Calculated properties

According to r2SCAN+rVV10, the reaction N-Ti(NMe2)3* + N2H4 → N-Ti(NMe2)2(NHNH2)* + HNMe2 (co-reactant's ligand exchange; following N-H* + Ti(NMe2)4 → N-Ti(NMe2)3* + HNMe2; the grafted Ti is bonded to one NH of the surface) on β-Si3N4(0001) with 6.0 NH2 and 6.0 NH per nm² (1.50 nm² cell) has a saddle-point distance R(H···N) of the bond formed in the reaction of 1.26 angstrom, a saddle-point distance R(Ti···N) of the bond formed in the reaction of 2.22 angstrom, a TS bond length of the scissile N-H bond of 1.32 angstrom, a TS bond length of the scissile Ti-N bond of 2.19 angstrom and a lower bound on the imaginary frequency of the transition state of 1110 cm-1. At the r2SCAN+rVV10 level, the reaction O-Zr(NEtMe)3* → O-Zr(NEtMe)(NMeCHMe)* + HNEtMe (hydrogen transfer between ligands; following O-H* + Zr(NEtMe)4 → O-Zr(NEtMe)3* + HNEtMe; the grafted Zr is bonded to one O and one OH of the surface) on (101) surface of α-cristobalite SiO2 with 4.9 Q³ silanols per nm² (calculated in a cell of 1.63 square nanometers) shows a saddle-point distance R(H···N) of the bond formed in the reaction of 1.34 angstrom, a saddle-point distance R(Zr···C) of the bond formed in the reaction of 2.38 angstrom, a TS bond length of the scissile C-H bond of 1.46 angstrom, a TS bond length of the scissile Zr-N bond of 2.25 angstrom and a lower bound on the imaginary frequency of the transition state of 1367 cm-1.